{"compound": "Sn3Pt3Zr2Hf", "space_group": "#38", "method": "BEEF-vdW", "density of states within about 0.2 eV of the Fermi level [states/eV per atom]": 0.563}
{"compound": "In3GaAs2Bi2", "space_group": "Pmm2", "system": "on the lattice of In3GaAs2Sb2", "method": "r2SCAN meta-GGA", "density of states within about 0.2 eV of the Fermi level [states/eV per atom]": 0.021}
{"compound": "YCu2Al3", "space_group": "P6/mmm", "method": "MGGAC", "density of states within about 0.2 eV of the Fermi level [states/eV per atom]": 0.220}
{"compound": "Zn3Pt2Nb", "space_group": "#123", "method": "HSE06 hybrid DFT", "density of states within about 0.2 eV of the Fermi level [states/eV per atom]": 0.215}
{"compound": "Ag2AuZr", "space_group": "#25", "method": "optB88-vdW", "density of states within about 0.2 eV of the Fermi level [states/eV per atom]": 0.614, "mean Fermi velocity [10⁵ m/s]": 4.400}
{"compound": "CaPtLi2", "space_group": "P4/mmm", "system": "on the lattice of CaPtAu2", "method": "r2SCAN meta-GGA", "density of states within about 0.2 eV of the Fermi level [states/eV per atom]": 0.326, "Drude plasma energy (mean over directions) [eV]": 4.770, "Drude plasma energy (in the basal plane) [eV]": 4.012, "Drude plasma energy (along c) [eV]": 6.005, "resistivity times mean free path, ρλ (mean over directions) [10⁻¹⁶ Ω m²]": 15.44, "resistivity times mean free path, ρλ (in the basal plane) [10⁻¹⁶ Ω m²]": 22.47}
{"compound": "ZrNiSb", "space_group": "P63mc", "method": "r2SCAN meta-GGA", "density of states within about 0.2 eV of the Fermi level [states/eV per atom]": 0.435, "Drude plasma energy (mean over directions) [eV]": 2.830, "Drude plasma energy (in the basal plane) [eV]": 1.800, "Drude plasma energy (along c) [eV]": 4.188, "resistivity times mean free path, ρλ (mean over directions) [10⁻¹⁶ Ω m²]": 24.39, "resistivity times mean free path, ρλ (in the basal plane) [10⁻¹⁶ Ω m²]": 59.21}
{"compound": "SrCu", "space_group": "R-3m", "method": "r2SCAN meta-GGA", "density of states within about 0.2 eV of the Fermi level [states/eV per atom]": 0.538, "mean Fermi velocity [10⁵ m/s]": 5.219}
{"compound": "InCuNi2", "space_group": "#123", "method": "BLYP", "density of states within about 0.2 eV of the Fermi level [states/eV per atom]": 0.397, "mean Fermi velocity [10⁵ m/s]": 4.021}
{"compound": "Ga2ZnMgSr", "space_group": "#119", "method": "r²SCAN+SOC", "density of states within about 0.2 eV of the Fermi level [states/eV per atom]": 0.395}
{"compound": "TaN2F4", "space_group": "#2", "system": "same cell size and shape as VN2F4", "method": "rVV10", "density of states within about 0.2 eV of the Fermi level [states/eV per atom]": 0.067}
{"compound": "MoNbSi2C4", "space_group": "#156", "system": "4 GPa", "method": "DFT (PBEsol)", "density of states within about 0.2 eV of the Fermi level [states/eV per atom]": 0.457}